First-principles data

crystal & space group & case & method & distance from W to O (the 7th nearest O) [Å] & stretching force constant between W and O (the 7th nearest O) [eV/Å²] \\
\hline
monoclinic hafnium(IV) oxide & P2$_{1}$/c & W incorporated on the Hf sublattice, in the q = +2 charge state & HSE06 & 2.19 & -2.5 \\